With HSE06, we obtain for a vacancy of Ga next to a vacancy of N in wurtzite GaN (space group P63mc) (charge +1, spin 1/2, about C1 symmetry, nucleus: Ga with 4 N at 1.94 to 1.95 Å, 3.5 Å from the atom with the most spin) (remark: the isotropic part lacks core polarization) a Fermi contact term for ⁶⁹Ga of -7.19 MHz and a ⁶⁹Ga anisotropic hyperfine parameter b (A∥ = a + 2b) of 0.45 MHz.